Simulation summary

At the r2SCAN+rVV10 and r2SCAN level, MgHgSeS (R3m) shows a highest electromechanical coupling k² in the thickness-shear mode of 5.9 %, a maximum e_31,f of 0.53 C/m2 and a largest piezoelectric energy harvesting (PEH) figure of merit of 2.4 GPa.
According to r2SCAN+rVV10, Fe2VSe4 (C2/m) has a nearest-neighbour bond length d(Fe–Se) of 2.45 Å and a nearest-neighbour bond length d(V–Se) of 2.57 Å.
According to r2SCAN, GaBF4 (Pnma) has a one-dimensional r.m.s. amplitude of vibration of gallium atoms at 298 K of 0.223 Å, a one-dimensional r.m.s. amplitude of vibration of boron atoms at 298 K of 0.177 Å and a one-dimensional r.m.s. amplitude of vibration of fluorine atoms at 298 K of 0.233 Å.
According to r2SCAN+U, NiCrV4O12 (P1) (remark: may be too low, without LO-TO splitting) has a maximum phonon frequency of 996 cm-1.
According to r2SCAN, La6MnGe2S14 (P3) has a calculated E_g (direct) of 1.84 eV.
According to HSE06 + SOC, electrons in calcium magnesium metasilicate (CaMgSi2O6) (C2/c) has a highest power factor normalised by the relaxation time at 300 K of 2.9 ×10¹⁰ W/(m K² s), a highest power factor normalised by the relaxation time at 600 K of 8.0 ×10¹⁰ W/(m K² s) and a highest power factor normalised by the relaxation time at 900 K of 15 ×10¹⁰ W/(m K² s).
According to r2SCAN, Sr2TcO4 (I4/mmm) has a magnetic moment per atom of 0.0 μB per atom.
According to r2SCAN, Ba4PtTi2O10 (Cmce) (temperature: 300 K) has a third-order force as a percentage of the second-order force for classical thermal displacements of 16, a 100 × τ_4ph⁻¹/τ_total⁻¹ for heat-carrying modes of 14 and a tunnelling contribution as a percentage of thermal conductivity of 21.